Crystal  Symmetry  Case  Method  Remark  Result
alpha-quartz silica  P3₂21  boron–phosphorus complex (B(Si)–P(Si)), net spin 1 μB at charge -1 and 0 μB at charge -2, in a metastable form at charge -2  DD-r2SCAN  one charge is never the lowest (negative U); the pair isn't bound at some charges; such values missed their lab check  reorganisation energy λ for q = -1, starting at the q = -2 equilibrium geometry 2.55 eV; reorganisation energy λ for q = -2, starting at the q = -1 equilibrium geometry 2.54 eV
restructured a-Si₃N₄ with NH₂ and NH  -  one impact of a neutral 5 eV O atom, incident along the normal, on a line that passes 1.12 Å from N 4.2 Å below the top and 0.41 Å from Si 5.2 Å below the top, slab at 0 K, depths below the host's highest atom, negative above it  r2SCAN molecular dynamics  the total energy wasn't well conserved; one trajectory, not a mean; a learned potential made the glass  kinetic energy of the projectile at t = 266.9 fs 0.07 eV